DFT results

WC predicts that the (100) facet of SrPt2GaAl in I-4m2 (10.5 Å film) has a density of states within about 0.2 eV of the Fermi energy of 0.465 states/eV per atom.
optB88-vdW predicts that N on the As site in In3AlP2As2 in Amm2 (1 in 8) (remark: doubtful: it includes the strain energy of another functional's geometry) has an energy of substitution of 0.58 eV.
r²SCAN gives the (001) facet of Y2PtSi in P2_1/m (21.9 Å film) a density of states within about 0.2 eV of the Fermi energy of 0.346 states/eV per atom.
HISS gives a neutral Nb-site vacancy (14-fold site) in Nb3Ru4Al in P4/mmm (32-atom cell) a density of states within about 0.4 eV of the Fermi energy of 0.352 states/eV per atom.
r²SCAN gives a neutral interstitial Cu atom in La6ZrO12 in R-3 (38-atom cell) a density of states within about 0.4 eV of the Fermi energy of 0.245 states/eV per atom, a spin polarisation of the electronic states near the Fermi level of -14.40 %, a M_tot per cell of 1 Bohr magnetons and a highest spin moment of any atom of 0.421 Bohr magnetons.
r²SCAN+rVV10 gives Nb on the In site in wurtzite InP (1 in 18) a M_tot per cell of 2 Bohr magnetons and a highest spin moment of any atom of 1.152 Bohr magnetons.
AM05 gives CoNiMn2 in P4/mmm (remark: doubtful: it includes the strain energy of another functional's geometry) a mixing energy relative to NiMn and CoMn in the Pm-3m structure of 6.796 meV per atom.
vdW-DF-C09 gives Mg on the Ag site in Ba5Ag in P4/mmm (1 in 4) (remark: doubtful: it includes the strain energy of another functional's geometry) an energy of substitution of 0.42 eV.